Calculated properties

Sn5PbO8 in P-1 was studied in HSE06 hybrid DFT (remark: doubtful: it includes the strain energy of another functional's geometry), where its formation energy referenced to the P21/c phases of Sn3O4 and Pb3O4 equals 108.2 meV atom⁻¹.